Task: estimate the r2SCAN result for a Sb dopant on a Sn site (Sb_Sn) (site 2 of 2) in rhombohedral SnGeSi3 [R3m, no. 160] (1 of 6 replaced).
Answer: substitutional energy 0.68 eV

Q: What does PW91 give for B substituting for C in C [Ia-3] (1 in 32) (remark: doubtful: it includes the strain energy of another functional's geometry)?
A: The substitutional energy is 1.38 eV.

Task: estimate the SevenNet-0 (machine-learned potential) result for a C dopant on a N site (C_N) in delta′-NbN (1 of 18 replaced).
Answer: substitutional energy 0.94 eV

Task: estimate the r²SCAN+D3(BJ) result for a P dopant on a Te site (P_Te) (site 2 of 2) in trigonal Mo2SSe2Te [P3m1, no. 156] (1 of 6 replaced).
Answer: substitutional energy 0.16 eV

Q: What does PBE+D3(BJ) give for an As dopant on a S site (As_S) (next to 3 W) in trigonal WMoS2Se2 [P3m1, no. 156] (1 of 8 replaced)?
A: The substitutional energy is 2.06 eV.

Task: estimate the MACE-MPA-0 (machine-learned potential) result for a Si dopant on a B site (Si_B) in zinc-blende BN (1 of 27 replaced).
Answer: substitutional energy 3.25 eV

Q: What does PBEsol give for a vanadium dopant on a Ti site (site 2 of 3) in trigonal TiSiC2 [P3m1, no. 156] (1 of 9 replaced)?
A: The substitutional energy is 0.51 eV.

Task: estimate the PBEsol result for As substituting for Si (site 1 of 8) in GeSi2 [P3m1] (1 in 32).
Answer: substitutional energy 0.42 eV

Task: estimate the PBEsol result for an Al dopant on a Hg site (Al_Hg) in orthorhombic Cd3HgS4 [Amm2, no. 38] (1 of 4 replaced).
Answer: substitutional energy -1.40 eV

Task: estimate the MACE-MPA-0+D3(BJ) (machine-learned potential) result for a Sb dopant on a Te site (Sb_Te) in trigonal Ga4TeSe3 [P3m1, no. 156] (1 of 4 replaced).
Answer: substitutional energy 0.97 eV

Task: estimate the PET-OMat-S (machine-learned potential) result for a Tl dopant on a Cd site (Tl_Cd) in a sheet of CdI2 (1 of 12 replaced).
Answer: substitutional energy 0.65 eV

Q: What does MACE-MPA-0 (machine-learned potential) give for a Be dopant on a Ga site (Be_Ga) (next to 3 As and 1 P) in tetragonal Ga5PAs4 [I-4, no. 82] (1 of 15 replaced)?
A: The substitutional energy is 0.32 eV.